Calculated properties

| crystal | symmetry | case | method | remark | result |
|---|---|---|---|---|---|
| dinickel silicide | Pnma, orthorhombic | O in an interstitial position (O_{i}) | LAK + defect scattering theory | not checked against measurements | direction-averaged residual resistivity per atomic percent in the dilute limit 23.9 μΩ cm per at.% |
| zirconium disilicide | Cmcm, orthorhombic | Pt replacing Si (Pt_{Si}), 4c silicon site, first neighbor another silicon atom 2.39 Å away | PBEsol + defect scattering theory | not checked against measurements; may not be converged with the cell's size | direction-averaged residual resistivity per atomic percent in the dilute limit 34.8 μΩ cm per at.% |
| silver | Fm-3m, cubic | substitutional Rh dopant (Rh_{Ag}) | LAK + defect scattering theory | - | Δρ0/c in the dilute limit 2.42 μΩ cm per at.% |
| LaAl2 | Fd-3m, cubic | La on the Al site (La_{Al}) | LAK + defect scattering theory | not checked against measurements | Δρ0/c in the dilute limit 57.9 μΩ cm per at.% |
| platinum silicide | Pnma, orthorhombic | Ge replacing Si (Ge_{Si}) | LAK + defect scattering theory | not checked against measurements; the crystal distorts easily, so it may depend on the cell | direction-averaged residual resistivity per atomic percent in the dilute limit 1.20 μΩ cm per at.% |
| trimolybdenum silicide | Pm-3n, cubic | Si on the Mo site (Si_{Mo}) | PBEsol + defect scattering theory | not checked against measurements | Δρ0/c in the dilute limit 14.5 μΩ cm per at.% |
| titanium disilicide | Fddd, orthorhombic | Re replacing Ti (Re_{Ti}), a < b < c | r2SCAN + defect scattering theory | not checked against measurements | direction-averaged residual resistivity per atomic percent in the dilute limit 12.2 μΩ cm per at.%; specific residual resistivity along the a axis (dilute limit) 11.6 μΩ cm per at.%; Δρ0,b/c in the dilute limit 12.2 μΩ cm per at.%; c-axis residual resistivity per atomic percent in the dilute limit 13.0 μΩ cm per at.% |
| NbSi2 | P6222 | interstitial Si | RPBE + defect scattering theory | not checked against measurements; another form has nearly the same energy | direction-averaged residual resistivity per atomic percent in the dilute limit 50.7 μΩ cm per at.% |
| iridium | Fm-3m, cubic | H in an interstitial position (H_{i}) | PBEsol + defect scattering theory | spin-orbit coupling would change it | Δρ0/c in the dilute limit 0.211 μΩ cm per at.% |
| titanium trialuminide | I4/mmm, tetragonal | Co replacing Ti (Co_{Ti}), Al3Ti-type structure | RPBE + defect scattering theory | not checked against measurements; it's magnetic in only some functionals | direction-averaged residual resistivity per atomic percent in the dilute limit 41.0 μΩ cm per at.% |
| NiAl | Pm-3m | Re on Ni's site | LAK + defect scattering theory | not checked against measurements | Δρ0/c in the dilute limit 9.32 μΩ cm per at.% |
| MoSi2 | I4/mmm | off-center H on Mo's site | RPBE + defect scattering theory | not checked against measurements; only the initial slope, as a whole at.% may add far less | direction-averaged residual resistivity per atomic percent in the dilute limit 78.8 μΩ cm per at.% |
| scandium trialuminide | Pm-3m, cubic | rhodium displaced off-center from the scandium lattice site | LAK + defect scattering theory | not checked against measurements | Δρ0/c in the dilute limit 27.5 μΩ cm per at.% |
| titanium monosilicide | Pnma, orthorhombic | Al replacing Si (Al_{Si}) | PBEsol + defect scattering theory | not checked against measurements; only the initial slope, as a whole at.% may add far less | direction-averaged residual resistivity per atomic percent in the dilute limit 5.22 μΩ cm per at.% |
| zirconium trialuminide | I4/mmm, tetragonal | Al vacancy (V_{Al}), Al on 4c sites, Al3Zr prototype (D0_23) | RPBE + defect scattering theory | not checked against measurements | direction-averaged residual resistivity per atomic percent in the dilute limit 19.6 μΩ cm per at.% |
| cobalt disilicide | Fm-3m, cubic | C replacing Si (C_{Si}) | PBEsol + defect scattering theory | not checked against measurements | Δρ0/c in the dilute limit 21.7 μΩ cm per at.% |